W2RuPd2Si4 [P3m1] by DFT (r2SCAN) => calculated density 8.928 g/cm3, ⟨dNN⟩ 2.479 Å, a-axis lattice constant 3.982 Å, cell length c 10.75 Å, ⟨dNN⟩ (Pd site, 8-fold coordination) 2.572 Å
MoNi2Ga [P4/mmm] by DFT (r2SCAN) => calculated density 9.485 g/cm3, ⟨dNN⟩ 2.522 Å, a-axis lattice constant 2.677 Å, cell length c 6.914 Å, ⟨dNN⟩ (Ga site, 12-fold coordination) 2.545 Å
Ag2Cu5 [R-3m] by DFT (r2SCAN) => calculated density 9.516 g/cm3, ⟨dNN⟩ 2.554 Å, a-axis lattice constant 2.681 Å, cell length c 44.85 Å, shortest Ag nearest-neighbor distance 2.681 Å
V4Rh4As3P [Pm] by DFT (r2SCAN) => calculated density 8.579 g/cm3, ⟨dNN⟩ 2.401 Å, a-axis lattice constant 6.121 Å, lattice constant b 3.824 Å, cell length c 7.205 Å, angle β between the conventional lattice vectors a and c 90.19 °
wurtzite CuH by DFT (PBEsol) => calculated density 6.878 g/cm3, ⟨dNN⟩ 1.717 Å, a-axis lattice constant 2.828 Å, cell length c 4.500 Å, ⟨dNN⟩ (Cu site, 4-fold coordination) 1.718 Å [observed: density 6.38 g/cm³ (wurtzite (B4)), a = 2.89, c = 4.61 Å (wurtzite, X-ray and neutron diffraction)]
Nb3SnTe6 [P6_322] by DFT (r2SCAN) => calculated density 6.556 g/cm3, ⟨dNN⟩ 2.834 Å, a-axis lattice constant 6.512 Å, cell length c 16.05 Å, ⟨dNN⟩ (Te site, 3-fold coordination) 2.809 Å
GeSeS [P4/mbm] by DFT (r2SCAN) => calculated density 4.848 g/cm3, ⟨dNN⟩ 2.453 Å, a-axis lattice constant 6.026 Å, cell length c 6.930 Å, ⟨dNN⟩ (Ge site, 8-fold coordination) 2.931 Å [observed: GeSeS (β): density 3.6 g/cm³ (phase obtained by shock compression)]
LiCoCl3 [Cmc21] by r2SCAN+D3(BJ) => calculated density 2.721 g/cm3, ⟨dNN⟩ 2.282 Å, a-axis lattice constant 3.649 Å, lattice constant b 19.05 Å, cell length c 6.048 Å, ⟨dNN⟩ (Li site, 5-fold coordination) 2.499 Å